## anglesite (PbSO4) (space group Pnma)
r²SCAN results
r2SCAN electronic dielectric constant: 3.52

## CsNdMgTe3 (space group Cmcm, #63)
HSE results
remark: 4f levels left out
theoretical direct band gap: 2.38 eV
theoretical electronic band gap Eg with SOC included: 1.98 eV

## B7AsP6 (space group P3m1, #156)
r²SCAN results
ρ: 3.34 g cm⁻³
energy relative to the most stable decomposition products: 29 meV/atom
cohesive energy: 5.16 eV per atom

## ZnGe8N10 (space group R-3, #148)
r²SCAN results
ρ: 4.91 g cm⁻³
energy relative to the most stable decomposition products: 157 meV/atom
cohesive energy: 4.27 eV per atom